- amorphous Si3N4 with 4.3 NH2 and 4.3 NH per nm², reaction Mo(CO)6 → MoC6O6(NH2)* (in which the surface's Si-N bond parts, with what it took from the surface in brackets) at a full inhibitor layer of acetic acid (bound by AcOH + NH2* → C2H3O2* + NH3; 4.3 per nm²), less one molecule per cell,, 1.16 nm² cell: r²SCAN+rVV10 (remark: one patch of a glass that a learned potential made; the slab has a lower form) reacting O-Si distance at the transition state 2.13 Å, reacting C-N distance at the transition state 1.47 Å, reacting Si-N distance at the transition state 1.97 Å